Calculations on the gas-phase dissociative ionization e⁻ + TiH3(SH) → TiH3⁺ (rearranged) + SH + 2 e⁻ with CCSD(T)//ωB97X-D3(BJ) (remark: not checked against measurements; a large triples correction) yield a thermochemical threshold energy at 0 K of 10.60 eV.